Simulation summary

At the HSE06 (partly with r²SCAN force constants) + T-matrix and Boltzmann transport level, substitutional Zr on the Ga site (Zr(Ga)) in beta-gallia (C2/m, monoclinic) (octahedral Ga site, charge +1, no free-carrier scattering, 1e20 defects/cm³, averaged over directions) (remark: the same calculation in r2SCAN missed its lab check on dopants that give free carriers; the defect's scattering is probably a little low; probably a little high, from the phonon mesh) shows a relative lowering of the 300 K lattice thermal conductivity of 10 % and a thermal resistivity increment ΔW (300 K) of 7.2 m K/kW.
According to HSE06 (partly with r²SCAN force constants) + T-matrix and Boltzmann transport, substitutional C on the N site (C(N)) in β-trisilicon tetranitride (P63/m, hexagonal) (2c (on the threefold axis) N site, charge -1, no free-carrier scattering, 1e20 defects/cm³, averaged over directions) (remark: the same calculation in r2SCAN missed its lab check on dopants that give free carriers; the defect's scattering is probably a little low; the change in the bonds probably reaches beyond the atoms calculated; this method makes the pure crystal's conductivity far too high; a defect's relative effect may be much too large) has a relative lowering of the 300 K lattice thermal conductivity of 12 %.
At the r²SCAN + T-matrix and Boltzmann transport level, the O vacancy in B4 zinc(II) oxide (charge +2, no free-carrier scattering, 1e20 defects/cm³, averaged over directions) (remark: this method missed its lab check on dopants that give free carriers; the defect's scattering is probably a little low; a lower structure may have been missed; this charge state may not be the stable one) shows a relative lowering of the 300 K lattice thermal conductivity of 43 % and a thermal resistivity increment ΔW (300 K) of 16 m K/kW.
At the HSE06 (partly with r²SCAN force constants) + T-matrix and Boltzmann transport level, substitutional Ge on the As site (Ge(As)) in cubic boron monoarsenide (F-43m, cubic) (charge -1, no free-carrier scattering, 1e20 defects/cm³) (remark: the same calculation in r2SCAN missed its lab check on dopants that give free carriers; the change in the bonds probably reaches beyond the atoms calculated) shows a relative lowering of the 300 K lattice thermal conductivity of 43 % and a thermal resistivity increment ΔW (300 K) of 0.47 m K/kW.
According to HSE06 (partly with r²SCAN force constants) + T-matrix and Boltzmann transport, O on N's site in wurtzite GaN (P63mc) (charge +1, no free-carrier scattering, 1e20 defects/cm³, averaged over directions) (remark: the same calculation in r2SCAN missed its lab check on dopants that give free carriers; the defect's scattering is probably a little low) has a relative lowering of the 300 K lattice thermal conductivity of 19 % and a thermal resistivity increment ΔW (300 K) of 0.96 m K/kW.
According to r²SCAN + T-matrix and Boltzmann transport, substitutional Al on the Si site (Al(Si)) in 3C-carborundum (charge -1, no free-carrier scattering, 1e20 defects/cm³) (remark: this method missed its lab check on dopants that give free carriers; the defect's scattering is probably a little low) has a relative lowering of the 300 K lattice thermal conductivity of 13 % and a thermal resistivity increment ΔW (300 K) of 0.29 m K/kW.
According to PBEsol (partly with r²SCAN force constants) + T-matrix and Boltzmann transport, substitutional Ge on the In site (Ge(In)) in hexagonal indium(III) nitride (charge +1, no free-carrier scattering, 1e20 defects/cm³, averaged over directions) (remark: the same calculation in r2SCAN missed its lab check on dopants that give free carriers; the defect's scattering is probably a little low; the host's gap nearly or wholly closes in this functional) has a relative lowering of the 300 K lattice thermal conductivity of 40 % and a thermal resistivity increment ΔW (300 K) of 6.0 m K/kW.
At the PBEsol (partly with r²SCAN force constants) + T-matrix and Boltzmann transport level, the N vacancy in boron nitride (F-43m, cubic) (charge +1, no free-carrier scattering, 1e20 defects/cm³) (remark: the same calculation in r2SCAN missed its lab check on dopants that give free carriers; the defect's scattering is probably a little low; from a small supercell, whose images affect the defect strongly; a lower structure may have been missed; this charge state may not be the stable one) shows a relative lowering of the 300 K lattice thermal conductivity of 52 % and a thermal resistivity increment ΔW (300 K) of 1.2 m K/kW.
At the r²SCAN + T-matrix and Boltzmann transport level, substitutional Nb on the Mg site (Nb(Mg)) in B1 magnesia (neutral, 3 unpaired electrons, 1e20 defects/cm³) (remark: this method missed its lab check; leaves out scattering by the defect's spin or reorientation) shows a relative lowering of the 300 K lattice thermal conductivity of 26 % and a thermal resistivity increment ΔW (300 K) of 6.4 m K/kW.
According to PBEsol (partly with r²SCAN force constants) + T-matrix and Boltzmann transport, a W substitutional (W(Ge)) in α-germanium (neutral, 2 unpaired electrons, 1e20 defects/cm³) (remark: the same calculation in r2SCAN missed its lab check; leaves out scattering by the defect's spin or reorientation; from a small supercell, whose images affect the defect strongly; the host's gap nearly or wholly closes in this functional) has a relative lowering of the 300 K lattice thermal conductivity of 42 % and a thermal resistivity increment ΔW (300 K) of 15 m K/kW.
At the r²SCAN + T-matrix and Boltzmann transport level, substitutional Li on the Hf site (Li(Hf)) in baddeleyite-type hafnium dioxide (charge -3, no free-carrier scattering, 1e20 defects/cm³, averaged over directions) (remark: this method missed its lab check on dopants that give free carriers; the defect's scattering is probably a little low; the host's anharmonic force constants fit less well than usual; rough, as an atom is too loosely held to be harmonic) shows a relative lowering of the 300 K lattice thermal conductivity of 28 % and a thermal resistivity increment ΔW (300 K) of 30 m K/kW.
According to r²SCAN + T-matrix and Boltzmann transport, substitutional Sb on the Zn site (Sb(Zn)) in IGZO (R3m, rhombohedral) (ordered model, charge +1, no free-carrier scattering, 1e20 defects/cm³, averaged over directions) (remark: this method missed its lab check on dopants that give free carriers; the defect's scattering is probably a little low; the real, disordered material conducts heat much less well; probably a little high, from the phonon mesh) has a relative lowering of the 300 K lattice thermal conductivity of 49 % and a thermal resistivity increment ΔW (300 K) of 39 m K/kW.
According to r²SCAN + T-matrix and Boltzmann transport, Be on Si's site in zinc-blende GeSi (F-43m) (ordered model, charge -2, no free-carrier scattering, 1e20 defects/cm³) (remark: this method missed its lab check on dopants that give free carriers; the change in the bonds probably reaches beyond the atoms calculated; the real, disordered material conducts heat much less well) has a relative lowering of the 300 K lattice thermal conductivity of 24 % and a thermal resistivity increment ΔW (300 K) of 2.4 m K/kW.
According to PBEsol (partly with r²SCAN force constants) + T-matrix and Boltzmann transport, F on As's site in zinc-blende AlAs (F-43m) (neutral, F relaxed off the site, like an interstitial beside a vacancy, 1e20 defects/cm³) (remark: the same calculation in r2SCAN missed its lab check) has a relative lowering of the 300 K lattice thermal conductivity of 66 % and a thermal resistivity increment ΔW (300 K) of 28 m K/kW.
At the r²SCAN + T-matrix and Boltzmann transport level, a N substitutional (N(Si)) in c-elemental silicon (charge -1, N relaxed off the site, no free-carrier scattering, 1e20 defects/cm³) (remark: this method missed its lab check on dopants that give free carriers) shows a relative lowering of the 300 K lattice thermal conductivity of 57 % and a thermal resistivity increment ΔW (300 K) of 8.1 m K/kW.
According to r²SCAN + T-matrix and Boltzmann transport, Sr on C's site in C (Fd-3m) (charge -1, 1 unpaired electron, no free-carrier scattering, 1e20 defects/cm³) (remark: this method missed its lab check on dopants that give free carriers; leaves out scattering by the defect's spin or reorientation; its structure depends on the supercell's size) has a relative lowering of the 300 K lattice thermal conductivity of 84 % and a thermal resistivity increment ΔW (300 K) of 2.3 m K/kW.
At the PBEsol (partly with r²SCAN force constants) + T-matrix and Boltzmann transport level, substitutional Bi on the As site (Bi(As)) in cubic gallium(III) arsenide (neutral, 1e20 defects/cm³) (remark: the same calculation in r2SCAN missed its lab check) shows a relative lowering of the 300 K lattice thermal conductivity of 42 % and a thermal resistivity increment ΔW (300 K) of 21 m K/kW.
According to r²SCAN + T-matrix and Boltzmann transport, substitutional As on the B site (As(B)) in zinc-blende boron monophosphide (F-43m, cubic) (neutral, 1e20 defects/cm³) (remark: this method missed its lab check; rough, as its electronic state depends on the k-points) has a relative lowering of the 300 K lattice thermal conductivity of 72 % and a thermal resistivity increment ΔW (300 K) of 5.3 m K/kW.
At the r²SCAN + T-matrix and Boltzmann transport level, substitutional C on the Al site (C(Al)) in cubic aluminium antimonide (charge +1, no free-carrier scattering, 1e20 defects/cm³) (remark: this method missed its lab check on dopants that give free carriers; the defect's scattering is probably a little low) shows a relative lowering of the 300 K lattice thermal conductivity of 50 % and a thermal resistivity increment ΔW (300 K) of 16 m K/kW.
At the PBEsol (partly with r²SCAN force constants) + T-matrix and Boltzmann transport level, substitutional O on the N site (O(N)) in wurtzite aluminium nitride (P63mc, hexagonal) (charge -1, O relaxed off the site, no free-carrier scattering, 1e20 defects/cm³, averaged over directions) (remark: the same calculation in r2SCAN missed its lab check on dopants that give free carriers; the defect's scattering is probably a little low) shows a relative lowering of the 300 K lattice thermal conductivity of 64 % and a thermal resistivity increment ΔW (300 K) of 5.7 m K/kW.
At the HSE06 (partly with r²SCAN force constants) + T-matrix and Boltzmann transport level, substitutional F on the P site (F(P)) in zinc-blende indium(III) phosphide (neutral, F relaxed off the site, like an interstitial beside a vacancy, 1e20 defects/cm³) (remark: the same calculation in r2SCAN missed its lab check; rough, as an atom is too loosely held to be harmonic) shows a relative lowering of the 300 K lattice thermal conductivity of 76 % and a thermal resistivity increment ΔW (300 K) of 45 m K/kW.
According to r²SCAN + T-matrix and Boltzmann transport, B on Be's site in wurtzite BeO (P63mc) (charge -1, B relaxed off the site, no free-carrier scattering, 1e20 defects/cm³, averaged over directions) (remark: this method missed its lab check on dopants that give free carriers; the defect's scattering is probably a little low) has a relative lowering of the 300 K lattice thermal conductivity of 62 % and a thermal resistivity increment ΔW (300 K) of 4.6 m K/kW.
According to HSE06 (partly with r²SCAN force constants) + T-matrix and Boltzmann transport, substitutional Sb on the In site (Sb(In)) in ZB indium(III) arsenide (charge +2, no free-carrier scattering, 1e20 defects/cm³) (remark: the same calculation in r2SCAN missed its lab check on dopants that give free carriers; the defect's scattering is probably a little low) has a relative lowering of the 300 K lattice thermal conductivity of 19 % and a thermal resistivity increment ΔW (300 K) of 8.8 m K/kW.
At the r²SCAN + T-matrix and Boltzmann transport level, substitutional C on the Al site (C(Al)) in alpha-aluminium oxide (R-3c, rhombohedral) (charge +1, C relaxed off the site, no free-carrier scattering, 1e20 defects/cm³, averaged over directions) (remark: this method missed its lab check on dopants that give free carriers; the defect's scattering is probably a little low) shows a relative lowering of the 300 K lattice thermal conductivity of 23 % and a thermal resistivity increment ΔW (300 K) of 7.7 m K/kW.